Calculated properties

Task: estimate the HISS result for Zr on C's site in C [Fd-3m] (net spin 0 μB at charge 0 and 1 μB at charge -1) (remark: this method missed its lab check).
Answer: transition level above valence band (0/-1) 5.34 eV and transition level below conduction band (0/-1) 0.68 eV

Q: What does HSE06 hybrid DFT give for vanadium (V, which isn't a vacancy) on Ti's site in anatase TiO2 [I41/amd] (net spin 0 μB at charge +1 and 1 μB at charge 0)?
A: The transition level above valence band (+1/0) is 2.07 eV and the transition level below conduction band (+1/0) is 1.61 eV.

Task: estimate the DD-RSH-CAM result for F at the As position (F_As) in Al4Sb3As [P-43m, #215] (atomically ordered alloy) (remark: a charge may not be stable; spin-orbit coupling matters here, and is left out).
Answer: transition level above valence band (0/-2) 1.20 eV and transition level below conduction band (0/-2) 0.28 eV

Q: What does r2SCAN meta-GGA give for interstitial O in a non-crystalline In-Ga-Zn mixed oxide (In:Ga:Zn = 2:1:2 by moles of metal) (at a site where it rests at charge 0 as a peroxide ion, with O bonded to Zn at 2.10 Å, In at 2.20 Å, In at 2.23 Å, and O bonded to In at 2.30 Å, In at 2.41 Å, In at 2.44 Å) (remark: a learned potential made the glass; not checked against measurements, and a related check on crystals missed; one site in one model)?
A: The transition level above valence band (0/-2) is 0.55 eV.

Q: What does HISS give for O at the As position (O_As) in AlAs (aluminum arsenide) (total spin moment of 0 μB in the +1 charge state and 1 μB in the 0 charge state) (remark: this method missed its lab check)?
A: The transition level above valence band (+1/0) is 1.66 eV and the transition level below conduction band (+1/0) is 0.72 eV.

Q: What does HSE06 hybrid DFT give for the complex formed by a substitutional Te atom and a substitutional Te atom (Te_Si–Te_Si) in Si (silicon) (total spin moment of 0 μB in the +2 charge state and 1 μB in the +1 charge state) (remark: it has rearranged away from the named sites)?
A: The transition level above valence band (+2/+1) is 0.82 eV and the transition level below conduction band (+2/+1) is 0.31 eV.

Task: estimate the DD-r2SCAN result for the complex formed by N at the O position and Sc at the Hf position (N_O–Sc_Hf) in baddeleyite-type hafnium oxide (lowest-energy structure taken separately for each charge) (remark: the spin is unsure; not checked against measurements).
Answer: transition level above valence band (+2/+1) 1.86 eV, pressure coefficient of the transition level's height above the valence band (+2/+1) 6 meV/GPa and pressure coefficient of the transition level's depth below the conduction band (+2/+1) 1 meV/GPa

Q: What does rev-vdW-DF2 give for a complex of two neighboring C_S defects, one in each S plane, in free-standing single-layer 2H-WS2 (remark: such values missed their lab check)?
A: The transition level above valence band (+1/0) is -0.28 eV, the transition level below conduction band (+1/0) is 2.15 eV, the transition level relative to the vacuum level (+1/0) is -6.21 eV, the transition level above valence band (0/-1) is 0.91 eV, the transition level below conduction band (0/-1) is 0.96 eV and the transition level relative to the vacuum level (0/-1) is -5.02 eV.

Task: estimate the HSE06 hybrid DFT result for Mg at the Sc position (Mg_Sc) in bixbyite scandium oxide (at the Sc site with 6 O neighbors (average distance 2.12 Å), spin moment 1 μB in the 0 charge state and 0 μB in the -1 charge state, with the -1 charge state in a metastable structure) (remark: the same atoms are lower as another defect).
Answer: transition level above valence band (0/-1) 0.79 eV and transition level below conduction band (0/-1) 4.92 eV

Task: estimate the r2SCAN with HSE06 band edges result for Pb at the Zn position (Pb_Zn) in MgZnO2 [Pmc21, #26] (atomically ordered alloy) (remark: spin-orbit coupling matters here, and is left out; the host's gap may be too narrow).
Answer: transition level above valence band (+1/0) 2.06 eV and transition level below conduction band (+1/0) 1.81 eV

Task: estimate the HISS result for Mn at the Si position (Mn_Si) in 3C-silicon carbide [F-43m, #216] (total spin moment of 4 μB in the -1 charge state and 5 μB in the -2 charge state) (remark: this method missed its lab check).
Answer: transition level above valence band (-1/-2) 2.27 eV and transition level below conduction band (-1/-2) 0.48 eV

Q: What does r2SCAN+rVV10 with HSE06 band edges give for Rh at the Cd position (Rh_Cd) in wurtzite cadmium selenide [P63mc, #186] (remark: spin-orbit coupling matters here, and is left out; less sure for a partly filled d or f shell; a charge may not be stable)?
A: The transition level above valence band (+2/+1) is 0.06 eV and the transition level below conduction band (+2/+1) is 1.52 eV.

Q: What does DD-r2SCAN give for the complex formed by Mg at the In position and N at the O position (Mg_In–N_O) in bixbyite indium oxide (lowest-energy structure taken separately for each charge) (remark: not checked against measurements)?
A: The transition level above valence band (+2/+1) is 2.39 eV, the pressure coefficient of the transition level's height above the valence band (+2/+1) is -28 meV/GPa and the pressure coefficient of the transition level's depth below the conduction band (+2/+1) is 64 meV/GPa.

Q: What does DD-RSH-CAM give for Zr on Al's site in InAlP2 [P-4m2] (remark: less sure for a partly filled d or f shell; this method missed its lab check)?
A: The transition level above valence band (+1/0) is 1.54 eV, the transition level below conduction band (+1/0) is 0.83 eV, the transition level above valence band (0/-1) is 2.20 eV and the transition level below conduction band (0/-1) is 0.17 eV.

Q: What does r2SCAN with HSE06 band edges give for Ru on Al's site in InAl3P4 [P-43m] (an ordered alloy) (remark: less sure for a partly filled d or f shell; a charge may not be stable; the host's gap may be too narrow)?
A: The transition level above valence band (-1/-2) is 2.33 eV and the transition level below conduction band (-1/-2) is 0.07 eV.

Q: What does DD-RSH-CAM give for K at the Si position (K_Si) in Si2CN4 (silicon carbodiimide nitride) [Aea2, #41] (remark: a charge may not be stable)?
A: The transition level above valence band (+1/0) is 2.37 eV, the transition level below conduction band (+1/0) is 5.08 eV, the transition level above valence band (0/-1) is 2.44 eV and the transition level below conduction band (0/-1) is 5.02 eV.

Q: What does r2SCAN with HSE06 band edges give for Nb at the Cu position (Nb_Cu) in Cu2O (cuprous oxide) [Pn-3m, #224] (remark: spin-orbit coupling matters here, and is left out; less sure for a partly filled d or f shell; a charge may not be stable)?
A: The transition level above valence band (0/-1) is 1.80 eV, the transition level below conduction band (0/-1) is 0.23 eV, the transition level above valence band (-1/-2) is 1.93 eV and the transition level below conduction band (-1/-2) is 0.10 eV.

Q: What does dielectric-dependent range-separated hybrid r2SCAN give for Ti on Mo's site beside a vacancy of Te in free-standing monolayer 2H-MoTe2 (remark: such values missed their lab check)?
A: The transition level above valence band (0/-1) is 1.04 eV, the transition level below conduction band (0/-1) is 0.87 eV, the transition level above valence band (-1/-2) is 1.35 eV and the transition level below conduction band (-1/-2) is 0.56 eV.

Task: estimate the HSE06 hybrid DFT result for Hf at the Mg position (Hf_Mg) in MgO (magnesium oxide) (total spin moment of 1 μB in the +1 charge state and 2 μB in the 0 charge state).
Answer: transition level above valence band (+1/0) 6.36 eV and transition level below conduction band (+1/0) 0.18 eV

Q: What does G0W0@r2SCAN + r2SCAN relaxation energies give for Nb at the Ta position (Nb_Ta) in ferroelectric lithium tantalate [R3c, #161] (remark: less sure for a partly filled d or f shell; the host's gap is unsure; not converged with the cell's size; not checked against measurements)?
A: The transition level above valence band (0/-1) is 5.24 eV.

Q: What does r2SCAN+rVV10 on r2SCAN geometries give for an interstitial Ti atom in organosilicate glass (SiCOH) with a single methyl group per Si (lowest-energy site per supercell, averaged over supercells) (remark: not checked against measurements; the glass is a bond-switching model)?
A: The transition level above valence band (+2/+1) is 2.28 eV and the transition level above valence band (+1/0) is 3.14 eV.

Task: estimate the DD-RSH-CAM result for Pd at the Ge position (Pd_Ge) in cristobalite-like germanium diselenide [I-42d, #122] (remark: less sure for a partly filled d or f shell).
Answer: transition level above valence band (+2/0) 0.54 eV, transition level below conduction band (+2/0) 2.31 eV, transition level above valence band (0/-1) 0.93 eV, transition level below conduction band (0/-1) 1.92 eV, transition level above valence band (-1/-2) 1.74 eV and transition level below conduction band (-1/-2) 1.11 eV

Q: What does DD-RSH-CAM give for Nb at the Mg position (Nb_Mg) in magnesium aluminate spinel [Fd-3m, #227] (remark: less sure for a partly filled d or f shell; a charge may not be stable; the host's gap may be too wide)?
A: The transition level above valence band (0/-1) is 8.61 eV, the transition level below conduction band (0/-1) is 0.63 eV, the transition level above valence band (-1/-2) is 8.63 eV, the transition level below conduction band (-1/-2) is 0.60 eV, the transition level above valence band (-2/-3) is 9.23 eV and the transition level below conduction band (-2/-3) is 0.00 eV.

Q: What does r2SCAN+rVV10 with HSE06 band edges give for K on Mo's site in 2H-MoSe2 [P63/mmc]?
A: The transition level above valence band (-1/-2) is 0.87 eV and the transition level below conduction band (-1/-2) is 0.53 eV.